DFT results

crystal, space group, system, method, theoretical minimum vertical band gap [eV], experiment
rhombohedral Sb2Se2Te, R3m, -, rSCAN, 0.517, -
tetragonal GeSi5, I-4m2, -1.6% uniaxial strain along [001], GLLB-SC, 0.725, -
TiFeCoGa, F-43m, -, HSE, 1.042, -
trigonal ZnMg2S3, P-3m1, -, GW (G0W0@HSE06), 3.882, -
Ga8P5Sb3, Pm, -, HSE, 0.563, -
2H-WSe2, P63/mmc, "+3% uniaxial strain along [11-20], other dimensions held", r2SCAN+D3(BJ), 1.425, "unstrained WSe2 (2H, P63/mmc): smallest direct gap 1.71 eV (77 K, A exciton transition energy, exciton binding not added)"
monoclinic Ge2Zn3O5, Cm, -, HSE, 3.327, -
monoclinic HgMgS2, C2/m, -, SG4, 2.015, -
Ge2Si, P3m1, -0.75% biaxial strain in the (0001) plane, GLLB-SC, 1.183, -
orthorhombic Mg5SSe4, Immm, +2.4% uniaxial strain along [010], B1WC, 2.906, -
monoclinic Ga2Li2S3Se, C2, +2.25% shear strain between [001] and [010], HSE, 3.909, -
rhombohedral AsOF, R-3m, -, DD-r2SCANH, 5.466, -
Al2B3N5, I-4m2, at 8 GPa, DD-PBE0, 5.170, -
monoclinic Ag2La2Ca2SeS5, Cm, -, HSE, 1.771, -
tetragonal SiGe3O8, P-4, -1.2% biaxial strain in the (001) plane, r2SCAN+D3(BJ), 4.991, -
trigonal GaGeO3, P-31m, -, HSE, 4.052, -